Simulation summary

With DD-RSH-CAM, we obtain for the H interstitial (H_i) in orthorhombic Bi2O2(TeO3) [#39] (remark: further charges may be stable) a transition level above valence band (+1/-1) of 3.68 eV and a transition level below conduction band (+1/-1) of 0.10 eV.
With HSE, we obtain for a Ga vacancy (VGa) in monoclinic InGa2As3 [#9] (on the 4a site, fractional coordinates 0.5, 0.25, -0.0) a transition level above valence band (+1/-3) of 0.73 eV and a transition level below conduction band (+1/-3) of 0.28 eV.